Computed values

[PET-OMat-S (machine-learned potential)] Zr2Pt2GeSi in R3m: softest optical mode frequency at q = 0 (negative if unstable) = 75.86 1/cm
[r2SCAN] β-lead(IV) oxide in P42/mnm, -1.5% axial strain in the [100] direction: softest optical mode frequency at q = 0 (negative if unstable) = 47.13 1/cm
[r2SCAN] AlMo4 in I4/m: softest optical mode frequency at q = 0 (negative if unstable) = 183.5 1/cm
[MACE-MPA-0 (machine-learned potential)] Sr2Fe2OSe2F2 in I4/mmm, under 4 GPa: softest optical mode frequency at q = 0 (negative if unstable) = 23.63 1/cm
[PET-OMat-S (machine-learned potential)] CuAg in Pmmn: softest optical mode frequency at q = 0 (negative if unstable) = 63.95 1/cm
[MACE-MPA-0 (machine-learned potential)] Nb5Mo in Cmmm: softest optical mode frequency at q = 0 (negative if unstable) = 117.2 1/cm
[r2SCAN] CdHg2ZnTe4 in P-4m2: softest optical mode frequency at q = 0 (negative if unstable) = 22.39 1/cm
[HSE06] α-titanium in P63/mmc, +1.2% equibiaxial strain in (10-10): softest optical mode frequency at q = 0 (negative if unstable) = 34.98 1/cm
[MACE-MPA-0 (machine-learned potential)] Pt2Cu2AsPS4 in Cm, under 12 GPa: softest optical mode frequency at q = 0 (negative if unstable) = 86.00 1/cm
[MACE-MPA-0 (machine-learned potential)] La2ZnHfO6 in R-3: softest optical mode frequency at q = 0 (negative if unstable) = -65.53 1/cm
[r2SCAN] InAl3P3As in Amm2, under 1 GPa: softest optical mode frequency at q = 0 (negative if unstable) = 60.85 1/cm, average lattice thermal conductivity at 300 K = 31.98 W/m-K, mean phonon thermal conductivity κph at 300 K, excluding phonon-isotope scattering = 32.03 W/m-K
[r2SCAN] ZnMg2 in I4/mcm: softest optical mode frequency at q = 0 (negative if unstable) = 117.1 1/cm